First-principles data

Within r²SCAN on HSE06 geometries, a complex of magnesium at the silicon position and magnesium at the silicon position (MgSi–MgSi) in 4H-silicon carbide (4H polytype, charge 0, spin 2, on the hexagonal site of Si and the quasi-cubic site of Si, about C1 symmetry, nucleus: C with 2 Si at 1.81 to 1.82 Å and 2 Mg at 2.06 to 2.09 Å, with the most spin) (remark: a state with opposed spins is lower; the ground state is unsure; in a test radical the isotropic part was over 25% off the all-electron value) is found to have a ¹³C isotropic hyperfine parameter a_iso of 24.1 MHz and a ¹³C anisotropic hyperfine parameter b (A∥ = a + 2b) of 12.2 MHz. Within r²SCAN on r²SCAN+rVV10 geometries, one H2 molecule in a-GeSe2 (remark: not checked against measurements; a learned potential made the glass) is found to have a median percolation barrier for permeation through 5 glass cells, each measured from the free gas of 0.38 eV and an overall diffusion barrier along the optimal minimum-energy path (MEP) through the glass, referenced to the lowest-energy site (5-cell median) of 0.42 eV. O-site N in amorphous Ga-Zn mixed oxide ([Ga]:[Zn] = 5:1) (O site, pre-defect bonds 1.81/1.92 Å to Ga and 2.02 Å to Zn, EF = EC, vs. ½N2 and ½O2) was studied in HSE06 (relaxed in HSE06) (remark: a learned potential made the glass; not checked against measurements, and a related check on crystals missed; one site in one model), where its formation energy of the defect in the +1 charge state equals 6.04 eV, its formation energy of the defect in the 0 charge state equals 4.48 eV and its formation energy of the defect in the -1 charge state equals 2.94 eV. Within HSE06, a complex of a vacancy on the oxygen sublattice and silicon at the hafnium position (VO–SiHf) in ferroelectric orthorhombic hafnia (charge -1, spin 1/2, on the O site with 3 Hf at a mean 2.10 Å, about C1 symmetry, nucleus: O with 1 Si at 1.74 Å and 2 Hf at 2.07 to 2.20 Å, 1.74 Å from the atom with the most spin) (remark: the electron may be partly the host's own) is found to have a smallest-magnitude principal value of the ¹⁷O hyperfine tensor of -2.00 MHz, an intermediate-magnitude principal value of the ¹⁷O hyperfine tensor of -2.72 MHz, a largest-magnitude principal value of the ¹⁷O hyperfine tensor of -15.5 MHz and a core correction A1c to the ¹⁷O Fermi-contact hyperfine coupling of 3.01 MHz. A complex of titanium at the aluminum position and oxygen at the nitrogen position (TiAl–ON) in wurtzite aluminum nitride (charge +1, spin 1/2, about Cs symmetry, nucleus: Ti with 3 N at 1.94 to 2.07 Å and 1 O at 2.10 Å, part of the defect and with the most spin) was studied in PBEsol on HSE06 geometries (remark: not checked against measurements), where its nuclear quadrupole coupling constant CQ of ⁴⁷Ti equals -24.9 MHz. The gold interstitial (Au_{i}) in 2H-molybdenum diselenide was studied in HSE06 (remark: a lower state may be missing; spin-orbit coupling matters here, and is left out; less sure for a partly filled d or f shell; this method missed its lab check), where its (−/+) defect level above the top of the valence band equals 1.16 eV and its (−/+) defect level below the bottom of the conduction band equals 0.25 eV. An ordered monolayer of the amine C8H19N (R-NH2 → RNH2*, R = octyl) on bare tetragonal SrTiO3(001), TiO2-ended (4.95 molecules per nm², 3 per cell) was studied in r²SCAN+rVV10 on rev-vdW-DF2 geometries (remark: not checked against measurements), where its ΔE_rxn per molecule (vs uncoated surface + gas, negative if favourable) equals -1.74 eV. A Ga atom (bonded to 4 O; 2.53 Å from the defect) at interstitial H (charge +1; as a hydroxyl; nearest metals Zn at 2.5 Å, Ga at 2.5 Å, Zn at 2.5 Å, Zn at 2.6 Å and Zn at 2.7 Å) in amorphous Ga-Zn oxide (Ga:Zn = 1:5) was studied in LAK on r²SCAN geometries (remark: such values missed their lab check; a learned potential made the glass), where its NQCC C_Q for Ga-71 equals 26.9 MHz. Within r²SCAN+rVV10, polar orthorhombic (Pca21) HfO2 with Mg on 3.12% of the cation sites and W on 3.12% of the cation sites (stress-free, one quasi-random Hf30MgWO64 cell, lowest unconstrained path found for polarization reversal in 32 formula units) (remark: not checked against measurements) is found to have an activation barrier for ferroelectric switching of 56.9 meV per formula unit. the aqueous cleavage of the Si-Ge bond of Si(OH)3-Ge(SiH3)3 (a cluster model of SiGe) by HF2⁻ (3 further explicit waters, etchant at 1 mol/L, associative path) was studied in ωB97M-V/SMD//B3LYP-D4 (remark: this method missed its lab check), where its ΔGRC relative to isolated reactants (T = 25 °C) equals 9.0 kJ mol⁻¹, its ΔG at 25 °C from the separated reactants to the first transition state (Si–F bond formation with hydrogen transfer) equals 47.6 kJ mol⁻¹, its ΔG for forming the first intermediate, an adduct, from the separate reactants at 25 °C equals 23.3 kJ mol⁻¹, its second-intermediate free energy referenced to the free reactants (bond broken, entering group bonded to the centre, 25 °C) equals -16.1 kJ mol⁻¹, its Gibbs free energy change at 25 °C from the isolated reactants to the third transition state (transfer of hydrogen) equals 12.8 kJ mol⁻¹ and its relative free energy of the product complex (PC) at 25 °C, with the sum of the isolated reactants set to zero equals -88.1 kJ mol⁻¹. gaseous SbH (name: antimony monohydride) was studied in binary-encounter-Bethe (BEB) theory on Hartree-Fock orbitals with an ωB97M-V threshold (remark: this method missed its lab check), where its σ_max (total electron-impact ionization) equals 5.91 Å². a 6-atom Zn cluster on the bare GaAs(110) surface (most stable configuration found, no reaction with the surface) was studied in r²SCAN+rVV10 (remark: this method missed its lab check; the flat form isn't level), where its island binding energy per atom with respect to well-separated adatoms (> 0 if bound) equals 0.09 eV, its detachment energy of one atom to an isolated adatom equals 0.32 eV, its E/atom above the bulk metal equals 0.57 eV, its binding energy per atom relative to free atoms (positive = bound) equals 1.11 eV, its reaction energy for dissociation into adsorbed fragments of 4 and 2 atoms equals 0.57 eV and its reaction energy for dissociation into adsorbed fragments of 3 and 3 atoms equals 0.25 eV. Within rev-vdW-DF2, the band of the symmetric C-H stretch of CH2 bonded to C and Zn (one mode per cell) at the reacting site before the step O-H* + O-ZnEt* → (O)2Zn* + C2H6 (earlier: ZnEt2 binds at O-H and loses Et as C2H6) on amorphous InGaZnO4 with 6.9 OH per nm² (1.2 nm² cell) (remark: one small patch, and a learned potential made the glass) is found to have an average bond length for the stretching mode of 1.103 Å. the reaction Rh(C2H4)2(Cp)* → Rh(C2H4)2* + (Cp)* on Rh(211) precovered with 7.9 NH per nm² (1.78 nm² surface supercell) was studied in harmonic transition-state theory on r²SCAN+rVV10//rev-vdW-DF2 (remark: the same calculation in rev-vdW-DF2 missed its lab check on clean surfaces' barriers; any barrier to entering the layer is left out; the slab's lower magnetic state isn't used; may be too fast, as any rise to the separated fragments isn't counted), where its log10 of the reactive sticking coefficient at 300 °C, neglecting site blocking by the layer equals -2.9. Within PBEsol on r²SCAN+rVV10 geometries, an unsupported 8-cation-layer (101) slab cleaved from ferroelectric o-ZrO2 (Pca21) (polar c axis, 3 NH substituting for O per face in a 37 Å² surface cell) (remark: not checked against measurements) is found to have an energy of the parent bulk crystal relative to the bulk monoclinic (P21/c) phase of 52.3 meV per cation. the gas-phase ligand exchange Ru(CH3)Cp(CO)2 + Al(CH3)3 → Ru(CH3)2(CO)2 + Al(CH3)2Cp was studied in ωB97X-D3(BJ), where its ΔS of reaction at 1 bar and 298 K equals 30.7 J/(mol K) and its zero-point vibrational energy contribution to the heat of reaction equals -3.2 kJ mol⁻¹. Within r2SCAN, B on Ga's site in wurtzite GaN [P63mc] (charge +1, C3v symmetry, local vibrational mode: the 5th highest of 6, in a phonon gap) is found to have a mode kinetic energy fraction on the defect B of 0.30, a kinetic energy distribution (KED) fraction for the more strongly contributing of 2 N atoms located 1.53 Å from the defect B of 0.17, a fraction of the mode's kinetic energy on one N atom 1.54 Å from the defect B atom of 0.17, a fraction of the mode's kinetic energy on an N atom 1.53 Å from the defect's B (smaller fraction of 2 such atoms) of 0.16 and a tilt of the defect B atom's oscillation direction away from the c-axis of 3 degrees. Within PBEsol, the band of the N-C stretch of CH2 bonded to C and N (mixed with the C-C stretch of CH3 bonded to C; rock of CH3 bonded to C; the lower in wavenumber of 2 such; one mode per cell) at the reacting site before the step N-Hf(NH2)(NEtMe)2* + NH3 → N-Hf(NH2)2(NEtMe)* + HNEtMe (earlier: Hf(NEtMe)4 binds at N-H and loses NEtMe as HNEtMe, then NH3 replaces the grafted group's NEtMe with NH2, releasing HNEtMe) on (0001) face of beta-Si3N4 carrying 6.0 NH2 sites and 6.0 NH sites per nm² (1.5 nm² supercell) (remark: such values missed their lab check in r2SCAN+rVV10) is found to have a harmonic frequency of 875 cm^-1. Fe on Mg's site in MgO [Fm-3m] (net spin 5 μB at charge +1 and 4 μB at charge 0) was studied in DD-r²SCAN, where its (0/+) defect level above the top of the valence band equals 4.14 eV and its (0/+) defect level below the bottom of the conduction band equals 4.48 eV. the dissociation of adsorbed CH3OH into CH3O* and H* on Ru(10-15) carrying 0.6 p-cymene per nm² (1.69 nm² cell, cymene: p-cymene) was studied in harmonic transition-state theory on RPBE//rev-vdW-DF2 (remark: the search may have missed a lower arrangement of the layer), where its log10(kf/s⁻¹) at 200 °C equals 7.1, its log10(kf/s⁻¹) at 300 °C equals 8.2, its log10(kf/s⁻¹) at 400 °C equals 9.0 and its log10 of the reverse rate coefficient in s⁻¹ per surface site at 300 °C, for unit coverages of the reacting species equals -0.2. Within rev-vdW-DF2, the band of the bend of OH bonded to Si (one mode per cell) at the reacting site after the step O-SiMe3* + InMe3 → O-InMe2* + SiMe4 (earlier: SiMe3(NMe2) binds at O-H and loses NMe2 as HNMe2) on α-cristobalite SiO2(101) with 4.9 single silanols per nm² (1.6 nm² cell) (remark: not checked against measurements; the product may have lower forms) is found to have an infrared intensity I⊥ (per cell, field perpendicular to the surface plane) of 38 km/mol. A Ga atom (bonded to 5 O; 3.94 Å from the defect) at an O vacancy holding one H (charge -1; as H on metal; the missing O was bonded to 1 In and 2 Ga; nearest metals Ga at 1.3 Å, Ga at 2.0 Å, In at 2.2 Å, Ga at 3.5 Å and Ga at 3.6 Å) in amorphous indium gallium oxide with an atomic In:Ga ratio of 1:5 was studied in HSE06 on r²SCAN geometries (remark: such values missed their lab check; a learned potential made the glass; metals trap two of the electrons, and in HSE06 such forms are almost never as stable as charge +1), where its NQCC C_Q for Ga-71 equals 22.0 MHz. An O atom (bonded to 3 Ga; 3.62 Å from the defect) at an O vacancy with one H 2.5 Å away (charge -1; as H on metal; the missing O was bonded to 3 Ga; the metals nearest to the vacant site are Ga at 1.1 Å, Ga at 1.6 Å, Ga at 2.5 Å, Ga at 3.1 Å and Ga at 3.4 Å) in amorphous Ga2O3 was studied in LAK on r²SCAN geometries (remark: such values missed their lab check; a learned potential made the glass; metals trap two of the electrons), where its C_Q(¹⁷O) equals 5.64 MHz. Within HISS, an O vacancy with added H and OH near the interface of SiO2 on Si(001) (model 3) (0.3 Å from interface 1 on the Si side) (remark: one site in one model; shallow levels aren't counted; a lower structure may be missing) is found to have a defect charge stable across the Si bandgap of 0.00 e.